First-principles data

formula; system; functional; remark; Cu 2p3/2 binding energy (referenced to the Fermi level, calibrated to one measured line) [eV]; Cu 2p3/2 CLS relative to the substrate component [eV]
pristine copper (111) substrate; "surface Cu atom (bonded to 9 Cu, and to 2 C of the adsorbate; 0.1 Å above the adsorbate-free surface's top heavy atom; one of 2 alike) beside intact adsorbed 3-hexyne, coverage = 0.67/nm2"; PBEsol ΔSCF on r2SCAN+rVV10 geometries; its lab check passed, but had no case like this; 932.85; 0.04